Simulation summary

Q: What does DFT-LDA give for TiMo2CN2 [No. 107]?
A: The calculated band gap is 0.00 eV.